compound; system; theory; remark; result
clean (110)-oriented RuAl surface; C atom (bonded to 3 H, and to Al and 2 Ru of the surface) of intact adsorbed CH3, adsorbate coverage of 1.00 per nm²; r²SCAN ΔSCF on r²SCAN+rVV10 geometries; its lab check passed, but had no case like this; binding energy Eb of the carbon 1s level with respect to the Fermi energy after calibration to one experimental line 284.09 eV
silicon-I; hydrogen interstitial neighboring indium on a lattice site (H_i–In_Si), charge 0, C1 but nearly Cs symmetry, atom: the defect's H, with 1 Si and 1 In as neighbours; r²SCAN; -; "Einstein wavenumber ν̃_E in the stiffest direction with the remaining atoms held fixed 2246 cm^-1; second-highest vibrational wavenumber from the single-atom partial Hessian (all other atoms frozen) 626 cm^-1; Einstein-oscillator wavenumber ν̃_E for one atom vibrating along its axis of smallest force constant in an otherwise rigid lattice 310 cm^-1"
am-InGaZnO4 with a surface OH concentration of 6.9 per nm²; "N atom (in C8H25N4Sn; bonded to 2 C and Sn; one of 2 alike) of reacted Sn(NMe2)4 (turned into C8H25N4Sn (with H from the slab, on Ga and O)), adsorbate coverage of 0.86 per nm²"; r²SCAN+rVV10; "one small patch, and a learned potential made the glass; the surface is metastable, as it has a lower form; other products may be lower"; "bond distance R(N–C) 1.45 angstrom; bond distance R(N–Sn) 2.05 angstrom; height above the topmost non-hydrogen atom of the adsorbate-free surface 3.1 angstrom"
fcc Cu(111) with 7.9 nm⁻² of H, randomly deposited and then annealed; mean of 2 realizations, slab cross-section 89 Å²; LAK + Boltzmann transport; the same calculation in r2SCAN missed its lab check; "1 - p (0 for a specular surface) 0.954; one surface's contribution to (ρ − ρ0)d in a thick film 11.20 μΩ cm nm"
gas-phase reaction BH2Me → BH + CH4; -; CCSD(T)//PBE0-D3(BJ); not checked against measurements; enthalpy of activation at 298 K (one step) 386.7 kJ/mol
amorphous oxide with a metal composition of In:Ga:Zn = 4:2:3; O atom (bonded to 4 In at 2.08 to 2.24 Å), defect-free quenched configuration #5; r²SCAN with semicore states; "such values missed their lab check; a learned potential made the glass"; C_Q(¹⁷O) 2.03 MHz
polar o-HfO2 with 6.25% of the cations replaced by Ti; epitaxially strained to the (111) plane of the polar phase at +3% biaxial strain, in its own lowest-energy orientation, single Hf30Ti2O64 SQS; r²SCAN+rVV10; -; "ECN of Ti 5.5; average bond length lav of Ti 1.979 angstrom; ECN of Hf 6.4; average bond length lav of Hf 2.130 angstrom; ECN of O 3.2; average bond length lav of O 2.120 angstrom"
gas-phase reaction HfCl4 + SiH3OSiOSiH3 → Hf(SiCl(OSiH3)2)Cl3; "second reactant: a molecular model of a twofold Si, which is a silylene; surface modeled: silica"; CCSD(T)//ωB97X-D3(BJ); "not checked against measurements; its basis overbinds saddles with such heavy atoms, so the barrier is probably too low"; relative enthalpy ΔH of the singlet TS in step 2 of 2 at 298 K (separated reactants as zero) -37.0 kJ/mol
reaction Co(acac)3* + H* → Co(acac)2* + Hacac* on Co/Si-terminated CoSi(100); Hacac: acetylacetone (enol), acac: acetylacetonate; rev-vdW-DF2; "the saddle is only one stage's, and another may be higher; DFT didn't follow the whole path"; "transition-state Co–O bond length for the bond being broken 1.96 angstrom; O-H bond length in the transition state (forming bond) 1.29 angstrom; imaginary frequency of the transition state (magnitude, rigid slab) 1267 cm^-1; net adsorbate charge at the transition state from Bader analysis -0.80 e; ΔZPE‡ (forward) -0.08 eV"
non-crystalline Ga-Zn oxide of metal composition Ga:Zn = 1:5; "O atom (bonded to 4 Zn; 2.42 Å from the defect) at an O vacancy (charge +2; the missing O was bonded to 4 Zn; nearest metals Zn at 1.9 Å, Zn at 2.4 Å, Zn at 2.7 Å, Zn at 2.8 Å and Ga at 3.1 Å)"; HSE06 on r²SCAN geometries; "such values missed their lab check; a learned potential made the glass; includes a lasting rearrangement of the glass"; C_Q(¹⁷O) -1.84 MHz
Ge(111) surface with each topmost Ge atom bonded to one F atom; "etch step (*Ge)2GeF2 + HF(g) → (*Ge)GeF3 + *GeH (HF breaking the Ge-Ge back bond; once the site has reacted with 1 F2), 1.25 nm² supercell"; r²SCAN+rVV10; "an adsorbed atom starts beneath the surface; other bonds change too"; "change in the slab's outward dipole per simulation cell on going from the unreacted surface to the saddle point 0.17 e Å; Hirshfeld charge on the reacting F atom at the transition state -0.08 e; Hirshfeld charge on the reacting H atom at the transition state 0.15 e; outward dipole moment of the cell with the products adsorbed, relative to the unreacted surface -0.04 e Å"
wurtzite GaN alloyed with La at 16.7% of the cation sites; film orientation (0001), 0% biaxial strain, Ga40La8N48 simulation cell, one quasi-random structure; GGA-PBEsol; not checked against measurements; kt2 (electromechanical coupling) 2.5 %